Calculated properties

bare Cu(111), H2 adsorbed on a full inhibitor layer of butanoic acid (bound by nPrCOOH → C4H7O2* + ½ H2; 6.1 per nm²), 1.48 nm² cell | r2SCAN+rVV10 (remark: this method missed its lab check on layers' densities and losses) | energy change on adsorption of the intact molecule (negative if bound): -0.11 eV